Computed values

formula  system  method  remark  vertical charge transition level above the VBM of amorphous In3GaZn2O8 (charge +1 → 0) [eV]  E_rel (q: +1 → 0, after the vertical transition) [eV]  vertical charge transition level above the VBM of amorphous In3GaZn2O8 (charge 0 → +1) [eV]  E_rel (q: 0 → +1, after the vertical transition) [eV]  mass-weighted structural difference between the equilibrium geometries in charge states +1 and 0 [amu^½ Å]
Zn_Hf near the a-HfO2/a-In3GaZn2O8 interface  a-HfO2 side, 2.0 Å from interface 1, site with 8 O nearest neighbors  HSE06 hybrid DFT  one site in one model; a metastable level; includes a wider rearrangement of the stack; involves a charge at which the stack's own anions bond to each other; this method missed its lab check; includes rebonding  2.48  1.80  -0.40  1.08  6.2